Relaxed structures from a DFT study of Cu substituting for Mo at the coincidence interface of tetragonal MoSi2(110) with Ta-terminated WC-type TaN(0001)

They can include metastable forms and reference structures, such as a clean host or a free molecule. Learned potentials proposed many of the starting structures, and made any amorphous part.

A periodic cell (CuMo23N27Si48Ta36), relaxed in r2SCAN with the first 30 atoms held:
135
Lattice="9.0347 0 0 4.4959 7.8367 0 -0.1181 0.2051 24.6637" pbc="T T T"
Si 6.396 1.415 0.064
Si 6.456 6.654 0.063
N 3.025 5.264 20.648
N 9.002 5.301 20.585
N 1.533 2.676 20.651
N 4.552 2.669 20.668
N 7.564 2.652 20.658
N 6.036 5.262 20.691
N 4.522 7.891 20.704
N 7.547 7.896 20.689
N 10.575 7.888 20.663
Ta 10.449 4.485 22.004
Ta 9.118 1.787 22.111
Ta 3.07 1.867 22.112
Ta 4.491 4.326 22.139
Ta 7.537 4.374 22.051
Ta 9.072 7.039 22.062
Ta 12.073 6.965 22.113
Ta 6.097 1.79 22.206
Ta 6.049 6.993 22.217
Si 8.618 5.545 24.273
Si 1.763 1.58 24.407
Si 4.114 2.877 24.397
Si 8.509 3.006 24.384
Si 4.082 5.661 24.409
Si 10.723 6.897 24.375
Mo 4.014 0.326 24.519
Mo 8.524 0.362 24.508
Mo 10.94 4.186 24.495
Mo 6.291 4.3 24.497
Si 9.834 3.371 2.027
Si 5.27 0.736 2.14
Si 0.77 0.758 2.073
Mo 3.041 2.051 2.089
Mo 7.566 2.079 2.095
Si 5.297 3.38 2.072
Si 3.033 4.665 2.054
Si 7.553 4.675 2.065
Mo 5.275 5.98 2.105
Mo 9.812 5.97 2.064
Si 7.567 7.295 2.144
Si 12.055 7.288 2.073
Si 1.924 1.393 4.331
Si 4.151 2.681 4.334
Mo 10.94 3.993 4.348
Si 8.694 5.298 4.339
Si 10.92 6.589 4.335
Mo 4.177 0.067 4.367
Mo 8.688 0.075 4.351
Si 6.449 1.391 4.361
Si 8.681 2.684 4.361
Mo 6.425 3.993 4.351
Si 4.165 5.302 4.363
Si 6.397 6.592 4.365
Si 0.775 0.69 6.585
Si 5.293 0.69 6.627
Mo 3.042 2.002 6.611
Mo 7.56 2.003 6.623
Si 5.308 3.315 6.589
Si 9.828 3.316 6.622
Si 3.02 4.604 6.621
Si 7.53 4.602 6.626
Mo 5.287 5.921 6.625
Mo 9.805 5.92 6.612
Si 7.555 7.232 6.628
Si 12.08 7.238 6.616
Si 1.909 1.317 8.815
Si 4.174 2.628 8.845
Si 8.707 5.253 8.844
Si 10.904 6.526 8.832
Si 6.431 1.327 8.903
Si 8.689 2.621 8.915
Mo 6.402 3.917 8.887
Mo 10.948 3.92 8.894
Si 4.17 5.23 8.903
Si 6.417 6.546 8.916
Mo 8.668 7.857 8.891
Mo 13.212 7.861 8.879
Cu 3.031 1.931 10.743
Si 7.574 4.571 10.916
Si 12.04 7.156 10.898
Mo 9.799 5.857 11.121
Mo 7.557 1.948 11.151
Mo 5.304 5.849 11.153
Si 0.786 0.615 11.319
Si 5.334 0.571 11.314
Si 5.262 3.204 11.343
Si 9.851 3.248 11.328
Si 3.004 4.621 11.316
Si 7.576 7.202 11.33
Ta 3.057 1.87 13.407
Ta 7.553 4.485 13.437
Ta 12.091 7.113 13.421
Ta 6.044 1.865 13.556
Ta 9.063 1.869 13.558
Ta 4.519 4.484 13.552
Ta 10.594 4.468 13.56
Ta 6.022 7.104 13.56
Ta 9.058 7.126 13.555
N 3.046 0.126 14.962
N 1.547 2.719 14.958
N 4.536 2.723 14.97
N 7.559 2.725 14.96
N 3.042 5.338 14.974
N 6.044 5.341 14.96
N 9.057 5.342 14.955
N 4.534 7.954 14.972
N 10.56 7.957 14.971
Ta 3.043 1.842 16.366
Ta 6.053 1.844 16.392
Ta 9.066 1.843 16.388
Ta 4.543 4.452 16.39
Ta 7.552 4.457 16.361
Ta 10.563 4.455 16.376
Ta 6.041 7.066 16.395
Ta 9.05 7.067 16.381
Ta 12.063 7.068 16.371
N 1.539 2.691 17.806
N 4.544 2.692 17.823
N 7.553 2.696 17.814
N 3.034 5.317 17.809
N 6.042 5.315 17.819
N 9.047 5.311 17.795
N 4.529 7.917 17.822
N 7.536 7.927 17.817
N 10.56 7.924 17.815
Ta 9.068 1.809 19.248
Ta 7.54 4.426 19.222
Ta 10.554 4.427 19.216
Ta 9.042 7.043 19.229
Ta 12.063 7.032 19.247
Ta 3.039 1.81 19.252
Ta 6.058 1.808 19.264
Ta 4.537 4.425 19.257
Ta 6.035 7.037 19.276

A periodic cell (CuMo23N27Si48Ta36), relaxed in r2SCAN with the first 30 atoms held:
135
Lattice="9.0347 0 0 4.4959 7.8367 0 -0.1181 0.2051 24.6637" pbc="T T T"
Si 6.396 1.415 0.064
Si 6.456 6.654 0.063
N 3.025 5.264 20.648
N 9.002 5.301 20.585
N 1.533 2.676 20.651
N 4.552 2.669 20.668
N 7.564 2.652 20.658
N 6.036 5.262 20.691
N 4.522 7.891 20.704
N 7.547 7.896 20.689
N 10.575 7.888 20.663
Ta 10.449 4.485 22.004
Ta 9.118 1.787 22.111
Ta 3.07 1.867 22.112
Ta 4.491 4.326 22.139
Ta 7.537 4.374 22.051
Ta 9.072 7.039 22.062
Ta 12.073 6.965 22.113
Ta 6.097 1.79 22.206
Ta 6.049 6.993 22.217
Si 8.618 5.545 24.273
Si 1.763 1.58 24.407
Si 4.114 2.877 24.397
Si 8.509 3.006 24.384
Si 4.082 5.661 24.409
Si 10.723 6.897 24.375
Mo 4.014 0.326 24.519
Mo 8.524 0.362 24.508
Mo 10.94 4.186 24.495
Mo 6.291 4.3 24.497
Si 9.83 3.422 2.031
Si 0.767 0.808 2.075
Si 5.263 0.789 2.143
Mo 3.038 2.103 2.093
Mo 7.56 2.129 2.092
Si 5.291 3.429 2.075
Si 3.027 4.716 2.055
Si 7.549 4.725 2.067
Mo 5.269 6.032 2.108
Mo 9.809 6.021 2.067
Si 7.56 7.348 2.145
Si 12.053 7.338 2.081
Si 1.915 1.491 4.348
Si 4.139 2.778 4.346
Si 8.687 5.398 4.343
Si 10.912 6.687 4.337
Mo 4.168 0.166 4.371
Mo 8.68 0.173 4.356
Si 6.439 1.49 4.363
Si 8.674 2.781 4.354
Mo 6.415 4.091 4.353
Mo 10.93 4.092 4.354
Si 4.156 5.4 4.372
Si 6.387 6.693 4.37
Si 0.77 0.839 6.615
Si 5.271 0.835 6.634
Mo 3.028 2.144 6.627
Mo 7.548 2.144 6.625
Si 5.286 3.456 6.606
Si 9.82 3.459 6.626
Si 3.003 4.743 6.635
Si 7.524 4.753 6.602
Mo 5.274 6.068 6.64
Mo 9.792 6.068 6.613
Si 7.545 7.388 6.635
Si 12.062 7.376 6.612
Si 6.431 1.516 8.847
Si 8.683 5.451 8.829
Mo 4.186 0.24 8.918
Mo 8.686 0.196 8.89
Si 1.899 1.518 8.938
Si 4.15 2.825 8.918
Si 8.655 2.816 8.88
Mo 6.395 4.117 8.864
Mo 10.898 4.117 8.904
Si 4.137 5.424 8.908
Si 6.404 6.744 8.9
Si 10.905 6.718 8.868
Si 7.523 4.93 10.91
Cu 7.565 2.253 11.043
Si 12.006 7.477 10.995
Mo 3.005 2.304 11.129
Mo 5.294 6.052 11.118
Mo 9.764 6.063 11.107
Si 0.828 0.771 11.235
Si 5.431 3.448 11.215
Si 9.705 3.49 11.239
Si 2.985 4.873 11.246
Si 5.116 0.747 11.304
Si 7.504 7.435 11.411
Ta 6.046 1.819 13.443
Ta 7.538 4.4 13.403
Ta 9.098 1.823 13.456
Ta 4.452 4.378 13.48
Ta 10.632 4.379 13.519
Ta 12.071 6.958 13.469
Ta 3.054 1.635 13.614
Ta 5.989 6.992 13.594
Ta 9.069 7 13.584
N 7.551 2.642 14.92
N 6.037 5.253 14.937
N 9.053 5.253 14.942
N 1.539 2.626 14.959
N 4.544 2.633 14.955
N 3.039 5.246 14.966
N 7.532 7.816 15.038
N 4.521 7.874 14.966
N 10.555 7.876 14.959
Ta 7.546 4.378 16.344
Ta 3.039 1.766 16.405
Ta 6.051 1.772 16.363
Ta 9.058 1.772 16.363
Ta 4.541 4.377 16.37
Ta 10.557 4.378 16.364
Ta 6.031 6.99 16.411
Ta 9.049 6.991 16.396
Ta 12.059 7.004 16.371
N 1.525 2.645 17.808
N 4.552 2.647 17.821
N 7.55 2.644 17.799
N 3.033 5.265 17.8
N 6.038 5.257 17.813
N 9.044 5.254 17.791
N 4.524 7.876 17.82
N 7.531 7.872 17.835
N 10.559 7.883 17.812
Ta 9.065 1.784 19.243
Ta 7.54 4.398 19.217
Ta 10.552 4.4 19.213
Ta 9.041 7.017 19.232
Ta 12.061 7.007 19.245
Ta 3.037 1.785 19.259
Ta 6.057 1.784 19.258
Ta 4.536 4.399 19.252
Ta 6.033 7.01 19.279

A periodic cell (CuMo23N27Si48Ta36), relaxed in r2SCAN with the first 30 atoms held:
135
Lattice="9.0347 0 0 4.4959 7.8367 0 -0.1181 0.2051 24.6637" pbc="T T T"
Si 6.396 1.415 0.064
Si 6.456 6.654 0.063
N 3.025 5.264 20.648
N 9.002 5.301 20.585
N 1.533 2.676 20.651
N 4.552 2.669 20.668
N 7.564 2.652 20.658
N 6.036 5.262 20.691
N 4.522 7.891 20.704
N 7.547 7.896 20.689
N 10.575 7.888 20.663
Ta 10.449 4.485 22.004
Ta 9.118 1.787 22.111
Ta 3.07 1.867 22.112
Ta 4.491 4.326 22.139
Ta 7.537 4.374 22.051
Ta 9.072 7.039 22.062
Ta 12.073 6.965 22.113
Ta 6.097 1.79 22.206
Ta 6.049 6.993 22.217
Si 8.618 5.545 24.273
Si 1.763 1.58 24.407
Si 4.114 2.877 24.397
Si 8.509 3.006 24.384
Si 4.082 5.661 24.409
Si 10.723 6.897 24.375
Mo 4.014 0.326 24.519
Mo 8.524 0.362 24.508
Mo 10.94 4.186 24.495
Mo 6.291 4.3 24.497
Si 9.818 3.418 2.03
Si 0.756 0.805 2.073
Si 5.253 0.785 2.142
Mo 3.026 2.099 2.093
Mo 7.549 2.124 2.095
Si 5.281 3.424 2.074
Si 3.015 4.712 2.054
Si 7.537 4.719 2.067
Mo 5.258 6.028 2.106
Mo 9.797 6.016 2.067
Si 7.551 7.345 2.143
Si 12.041 7.335 2.079
Si 1.895 1.484 4.343
Si 4.12 2.769 4.348
Si 8.665 5.388 4.338
Si 10.888 6.679 4.337
Mo 4.146 0.158 4.371
Mo 8.658 0.167 4.357
Si 6.418 1.482 4.367
Si 8.652 2.774 4.364
Mo 6.395 4.082 4.354
Mo 10.909 4.083 4.353
Si 4.135 5.39 4.356
Si 6.367 6.684 4.361
Si 0.74 0.832 6.608
Si 5.235 0.823 6.641
Mo 3 2.135 6.628
Mo 7.513 2.137 6.641
Si 5.259 3.445 6.61
Si 9.79 3.447 6.638
Si 2.97 4.732 6.617
Si 7.497 4.739 6.607
Mo 5.247 6.052 6.621
Mo 9.756 6.056 6.613
Si 7.515 7.375 6.625
Si 12.028 7.37 6.6
Si 4.104 5.421 8.847
Si 6.349 6.72 8.829
Si 10.841 6.705 8.828
Mo 4.086 0.193 8.929
Mo 8.655 0.189 8.87
Si 1.86 1.515 8.938
Si 6.365 1.494 8.893
Si 4.111 2.809 8.915
Si 8.632 2.802 8.916
Mo 6.365 4.114 8.891
Mo 10.897 4.127 8.898
Si 8.638 5.416 8.873
Si 11.903 7.413 10.9
Si 7.424 4.883 11
Cu 5.132 6.029 10.98
Mo 7.499 2.083 11.107
Mo 2.953 2.308 11.126
Mo 9.713 6.055 11.107
Si 0.744 0.7 11.214
Si 5.337 3.377 11.201
Si 9.668 3.473 11.245
Si 5.235 0.779 11.315
Si 2.925 4.869 11.272
Si 7.584 7.564 11.428
Ta 7.642 4.377 13.45
Ta 12.082 7.026 13.428
Ta 9.156 1.797 13.496
Ta 4.51 4.403 13.455
Ta 10.664 4.372 13.527
Ta 6.029 6.957 13.491
Ta 3.107 1.641 13.606
Ta 6.076 1.861 13.552
Ta 9.102 7.023 13.579
N 7.588 2.627 14.939
N 6.069 5.249 14.93
N 4.56 7.879 14.941
N 1.578 2.634 14.974
N 4.55 2.661 14.987
N 3.049 5.274 14.953
N 9.096 5.26 14.956
N 7.551 7.811 15.018
N 10.596 7.886 14.958
Ta 3.059 1.771 16.407
Ta 6.068 1.781 16.388
Ta 9.087 1.778 16.372
Ta 4.557 4.394 16.365
Ta 7.57 4.387 16.355
Ta 10.58 4.389 16.368
Ta 6.051 6.992 16.384
Ta 9.069 6.997 16.395
Ta 12.085 7.008 16.361
N 1.543 2.65 17.812
N 4.561 2.656 17.826
N 7.567 2.65 17.807
N 3.049 5.271 17.799
N 6.05 5.267 17.808
N 9.06 5.261 17.794
N 4.544 7.874 17.814
N 7.542 7.872 17.829
N 10.575 7.883 17.814
Ta 9.073 1.786 19.245
Ta 7.547 4.401 19.219
Ta 10.561 4.403 19.215
Ta 9.049 7.019 19.231
Ta 12.07 7.01 19.243
Ta 3.044 1.786 19.26
Ta 6.065 1.786 19.263
Ta 4.543 4.402 19.251
Ta 6.04 7.012 19.274

A periodic cell (CuMo23N27Si48Ta36), relaxed in r2SCAN with the first 30 atoms held:
135
Lattice="9.0347 0 0 4.4959 7.8367 0 -0.1181 0.2051 24.6637" pbc="T T T"
Si 6.396 1.415 0.064
Si 6.456 6.654 0.063
N 3.025 5.264 20.648
N 9.002 5.301 20.585
N 1.533 2.676 20.651
N 4.552 2.669 20.668
N 7.564 2.652 20.658
N 6.036 5.262 20.691
N 4.522 7.891 20.704
N 7.547 7.896 20.689
N 10.575 7.888 20.663
Ta 10.449 4.485 22.004
Ta 9.118 1.787 22.111
Ta 3.07 1.867 22.112
Ta 4.491 4.326 22.139
Ta 7.537 4.374 22.051
Ta 9.072 7.039 22.062
Ta 12.073 6.965 22.113
Ta 6.097 1.79 22.206
Ta 6.049 6.993 22.217
Si 8.618 5.545 24.273
Si 1.763 1.58 24.407
Si 4.114 2.877 24.397
Si 8.509 3.006 24.384
Si 4.082 5.661 24.409
Si 10.723 6.897 24.375
Mo 4.014 0.326 24.519
Mo 8.524 0.362 24.508
Mo 10.94 4.186 24.495
Mo 6.291 4.3 24.497
Si 9.852 3.417 2.032
Si 0.791 0.804 2.071
Si 5.288 0.784 2.144
Mo 3.063 2.1 2.089
Mo 7.583 2.124 2.088
Si 5.316 3.425 2.078
Si 3.052 4.711 2.05
Si 7.572 4.721 2.064
Mo 5.292 6.027 2.107
Mo 9.832 6.017 2.064
Si 7.584 7.344 2.143
Si 12.076 7.334 2.08
Si 1.962 1.484 4.344
Si 4.187 2.77 4.346
Mo 10.977 4.082 4.346
Si 8.73 5.388 4.338
Si 10.954 6.678 4.333
Mo 4.212 0.158 4.365
Mo 8.726 0.165 4.35
Si 6.484 1.482 4.362
Si 8.718 2.773 4.356
Mo 6.461 4.082 4.351
Si 4.203 5.391 4.368
Si 6.434 6.683 4.364
Si 0.836 0.826 6.604
Si 5.341 0.828 6.626
Mo 3.097 2.135 6.627
Mo 7.614 2.132 6.614
Si 5.362 3.447 6.624
Si 9.884 3.445 6.622
Si 3.074 4.733 6.619
Si 7.587 4.734 6.609
Mo 5.344 6.054 6.622
Mo 9.855 6.055 6.607
Si 7.603 7.369 6.629
Si 12.137 7.371 6.599
Si 8.752 5.419 8.846
Si 10.984 6.715 8.789
Mo 4.251 0.205 8.884
Mo 8.773 0.182 8.871
Si 1.996 1.51 8.927
Si 6.498 1.494 8.889
Si 4.245 2.809 8.907
Si 8.748 2.795 8.889
Mo 6.498 4.1 8.887
Mo 11.009 4.126 8.886
Si 4.246 5.404 8.896
Si 6.503 6.718 8.913
Cu 9.945 6.013 10.922
Si 12.175 7.387 10.913
Si 7.692 4.837 11.004
Mo 7.63 2.101 11.103
Mo 3.145 2.299 11.108
Mo 5.394 6.035 11.123
Si 5.311 0.686 11.232
Si 9.839 3.399 11.204
Si 5.493 3.45 11.244
Si 3.047 4.84 11.238
Si 0.909 0.794 11.312
Si 7.574 7.506 11.392
Ta 12.016 7.006 13.416
Ta 5.927 1.791 13.494
Ta 8.995 1.835 13.547
Ta 4.4 4.379 13.486
Ta 7.421 4.37 13.471
Ta 10.538 4.369 13.489
Ta 9.013 6.956 13.511
Ta 2.955 1.63 13.603
Ta 5.961 7.004 13.588
N 8.99 5.233 14.945
N 2.998 5.263 14.95
N 10.509 7.884 14.939
N 1.495 2.64 14.983
N 4.474 2.633 14.963
N 7.495 2.619 14.95
N 5.972 5.251 14.959
N 7.503 7.81 15.027
N 4.464 7.869 14.959
Ta 3 1.764 16.407
Ta 6.007 1.772 16.374
Ta 9.024 1.772 16.387
Ta 4.497 4.381 16.371
Ta 7.506 4.379 16.363
Ta 10.521 4.385 16.36
Ta 5.996 6.989 16.41
Ta 9.013 6.985 16.376
Ta 12.017 7.001 16.359
N 1.502 2.649 17.813
N 4.522 2.647 17.824
N 7.521 2.644 17.811
N 3.003 5.266 17.797
N 6.009 5.26 17.818
N 9.021 5.259 17.792
N 4.498 7.87 17.823
N 7.509 7.867 17.831
N 10.529 7.877 17.807
Ta 9.051 1.783 19.249
Ta 7.526 4.399 19.222
Ta 10.538 4.401 19.213
Ta 9.027 7.016 19.229
Ta 12.047 7.006 19.242
Ta 3.024 1.784 19.26
Ta 6.043 1.782 19.26
Ta 4.521 4.399 19.252
Ta 6.019 7.009 19.28

A periodic cell (CuMo23N27Si48Ta36), relaxed in r2SCAN with the first 30 atoms held:
135
Lattice="9.0347 0 0 4.4959 7.8367 0 -0.1181 0.2051 24.6637" pbc="T T T"
Si 6.396 1.415 0.064
Si 6.456 6.654 0.063
N 3.025 5.264 20.648
N 9.002 5.301 20.585
N 1.533 2.676 20.651
N 4.552 2.669 20.668
N 7.564 2.652 20.658
N 6.036 5.262 20.691
N 4.522 7.891 20.704
N 7.547 7.896 20.689
N 10.575 7.888 20.663
Ta 10.449 4.485 22.004
Ta 9.118 1.787 22.111
Ta 3.07 1.867 22.112
Ta 4.491 4.326 22.139
Ta 7.537 4.374 22.051
Ta 9.072 7.039 22.062
Ta 12.073 6.965 22.113
Ta 6.097 1.79 22.206
Ta 6.049 6.993 22.217
Si 8.618 5.545 24.273
Si 1.763 1.58 24.407
Si 4.114 2.877 24.397
Si 8.509 3.006 24.384
Si 4.082 5.661 24.409
Si 10.723 6.897 24.375
Mo 4.014 0.326 24.519
Mo 8.524 0.362 24.508
Mo 10.94 4.186 24.495
Mo 6.291 4.3 24.497
Si 9.826 3.407 2.024
Si 3.026 4.701 2.049
Si 0.764 0.793 2.062
Si 5.26 0.774 2.136
Mo 3.035 2.088 2.088
Mo 7.556 2.116 2.09
Si 5.288 3.414 2.071
Si 7.545 4.71 2.063
Mo 5.268 6.015 2.103
Mo 9.805 6.005 2.063
Si 7.559 7.333 2.139
Si 12.05 7.324 2.067
Mo 8.676 0.145 4.336
Si 1.915 1.465 4.326
Si 6.43 1.46 4.349
Si 4.133 2.748 4.345
Si 8.671 2.756 4.347
Mo 10.926 4.062 4.342
Si 8.682 5.369 4.337
Si 10.901 6.656 4.316
Mo 4.161 0.137 4.361
Mo 6.409 4.063 4.359
Si 4.149 5.367 4.353
Si 6.387 6.665 4.355
Si 12.052 7.336 6.543
Si 0.769 0.801 6.552
Si 5.272 0.796 6.625
Mo 3.015 2.096 6.62
Mo 7.537 2.102 6.605
Si 5.277 3.411 6.603
Si 9.807 3.409 6.618
Si 3.005 4.708 6.614
Si 7.52 4.71 6.602
Mo 5.268 6.022 6.614
Mo 9.793 6.032 6.599
Si 7.525 7.338 6.628
Cu 8.69 0.199 8.619
Si 8.672 5.387 8.825
Si 10.842 6.636 8.837
Mo 4.166 0.163 8.893
Si 1.921 1.476 8.933
Si 6.411 1.469 8.885
Si 8.651 2.743 8.892
Si 4.138 2.762 8.909
Mo 6.398 4.053 8.866
Mo 10.918 4.079 8.864
Si 4.168 5.367 8.893
Si 6.37 6.694 8.91
Si 12.136 7.352 10.772
Si 7.553 4.767 10.911
Mo 7.549 2.045 11.124
Mo 2.992 2.248 11.118
Mo 5.315 5.993 11.141
Mo 9.76 5.995 11.105
Si 5.367 3.377 11.208
Si 9.707 3.407 11.237
Si 5.285 0.69 11.279
Si 2.994 4.835 11.25
Si 0.786 0.686 11.384
Si 7.542 7.395 11.401
Ta 7.546 4.438 13.414
Ta 12.079 7.059 13.389
Ta 6.039 1.848 13.52
Ta 4.45 4.394 13.491
Ta 10.649 4.402 13.516
Ta 3.06 1.635 13.606
Ta 9.1 1.862 13.55
Ta 6.005 7.021 13.609
Ta 9.104 7.018 13.575
N 7.553 2.659 14.937
N 6.035 5.273 14.949
N 9.071 5.281 14.946
N 1.559 2.659 14.986
N 4.534 2.663 14.978
N 3.047 5.286 14.955
N 7.544 7.834 15.048
N 4.531 7.908 14.975
N 10.573 7.912 14.962
Ta 3.046 1.785 16.413
Ta 6.054 1.797 16.385
Ta 9.07 1.797 16.39
Ta 4.544 4.404 16.375
Ta 7.552 4.403 16.353
Ta 10.567 4.405 16.367
Ta 6.039 7.009 16.419
Ta 9.057 7.01 16.398
Ta 12.068 7.026 16.358
N 1.535 2.663 17.817
N 4.553 2.663 17.828
N 7.553 2.663 17.81
N 3.037 5.284 17.799
N 6.042 5.273 17.818
N 9.049 5.271 17.794
N 4.528 7.885 17.825
N 7.537 7.886 17.839
N 10.566 7.894 17.814
Ta 7.542 4.407 19.221
Ta 10.555 4.409 19.215
Ta 9.045 7.024 19.234
Ta 12.064 7.015 19.245
Ta 3.04 1.792 19.263
Ta 6.059 1.791 19.264
Ta 9.068 1.792 19.25
Ta 4.538 4.407 19.255
Ta 6.035 7.018 19.283

A slab (CuMo23N27Si48Ta36), relaxed in r2SCAN with the first 30 atoms held:
135
Lattice="9.0347 0 0 4.4959 7.8367 0 0 0 35.28" pbc="T T F"
N 6.079 0.051 13.647
N 7.564 2.652 13.641
N 10.568 2.676 13.634
N 3.025 5.264 13.631
N 9.002 5.301 13.569
N 3.051 0.059 13.673
N 9.061 0.054 13.688
N 4.552 2.669 13.652
N 6.036 5.262 13.674
Ta 7.537 4.374 15.035
Ta 10.449 4.485 14.988
Ta 9.072 7.039 15.046
Ta 9.118 1.787 15.095
Ta 3.07 1.867 15.096
Ta 4.491 4.326 15.123
Ta 12.073 6.965 15.097
Ta 6.097 1.79 15.19
Ta 6.049 6.993 15.201
Si 8.618 5.545 17.257
Si 1.763 1.58 17.391
Si 4.114 2.877 17.381
Si 8.509 3.006 17.367
Si 4.082 5.661 17.393
Si 10.723 6.897 17.359
Mo 4.014 0.326 17.503
Mo 8.524 0.362 17.492
Mo 10.94 4.186 17.479
Mo 6.291 4.3 17.481
Si 6.278 1.62 17.712
Si 6.337 6.859 17.71
Cu 1.536 2.665 4.623
Ta 3.075 1.774 6.501
Ta 6.05 1.794 6.513
Ta 9.024 1.773 6.498
Ta 4.542 4.411 6.5
Ta 7.542 4.411 6.496
Ta 10.56 4.451 6.494
Ta 6.035 7.015 6.502
Ta 9.048 7.023 6.509
Ta 12.057 7.022 6.513
N 0.028 0.045 7.975
N 3.043 0.046 7.974
N 6.055 0.055 7.978
N 1.53 2.664 7.95
N 4.55 2.667 7.976
N 7.543 2.666 7.972
N 3.035 5.287 7.97
N 6.037 5.28 7.963
N 9.044 5.287 7.965
Ta 10.559 4.405 9.346
Ta 3.036 1.796 9.359
Ta 6.049 1.795 9.369
Ta 9.062 1.795 9.357
Ta 4.536 4.407 9.362
Ta 7.546 4.407 9.352
Ta 6.033 7.021 9.367
Ta 9.045 7.021 9.36
Ta 12.059 7.02 9.367
N 0.036 0.052 10.81
N 3.034 0.054 10.807
N 6.057 0.06 10.807
N 1.53 2.662 10.791
N 4.545 2.663 10.812
N 7.55 2.66 10.801
N 3.031 5.278 10.796
N 6.034 5.284 10.805
N 9.047 5.279 10.782
Ta 3.037 1.793 12.236
Ta 6.056 1.792 12.249
Ta 9.066 1.792 12.23
Ta 4.536 4.407 12.239
Ta 7.539 4.409 12.208
Ta 10.551 4.409 12.198
Ta 9.04 7.026 12.213
Ta 12.062 7.015 12.233
Ta 6.034 7.02 12.259
Si 0.653 0.995 19.722
Mo 2.922 2.288 19.727
Mo 7.447 2.315 19.733
Si 5.176 3.614 19.722
Si 9.713 3.608 19.68
Si 2.913 4.903 19.702
Si 7.434 4.912 19.717
Mo 5.153 6.217 19.746
Mo 9.692 6.207 19.697
Si 11.936 7.524 19.729
Si 5.151 0.975 19.79
Si 7.445 7.532 19.792
Mo 4.059 0.329 21.999
Mo 8.569 0.342 21.991
Si 1.804 1.659 21.992
Si 6.326 1.657 22.006
Si 4.029 2.946 21.993
Si 8.562 2.95 22.003
Mo 6.303 4.259 21.989
Mo 10.816 4.265 21.977
Si 4.043 5.567 22.009
Si 8.574 5.565 21.994
Si 6.277 6.862 22.009
Si 10.799 6.856 21.989
Mo 2.92 2.298 24.235
Mo 7.438 2.3 24.249
Si 0.664 0.993 24.279
Si 5.172 0.993 24.262
Si 5.175 3.605 24.279
Si 9.706 3.606 24.254
Si 2.903 4.899 24.255
Si 7.416 4.903 24.258
Mo 5.166 6.216 24.251
Mo 9.684 6.217 24.264
Si 7.427 7.532 24.264
Si 11.953 7.531 24.259
Mo 4.052 0.343 26.495
Mo 8.591 0.351 26.511
Si 6.324 1.654 26.53
Si 8.551 2.944 26.529
Mo 6.282 4.247 26.511
Mo 10.821 4.255 26.493
Si 4.052 5.572 26.529
Si 8.568 5.57 26.547
Si 6.28 6.861 26.531
Si 10.802 6.864 26.547
Si 1.837 1.673 26.596
Si 4.001 2.925 26.596
Si 5.172 0.959 28.736
Mo 7.437 2.299 28.677
Si 9.702 3.639 28.734
Si 2.877 4.919 28.734
Mo 5.166 6.217 28.677
Mo 9.684 6.217 28.678
Si 7.456 7.516 28.736
Si 0.639 0.978 28.779
Si 5.199 3.619 28.779
Si 7.386 4.886 28.8
Si 11.983 7.548 28.8
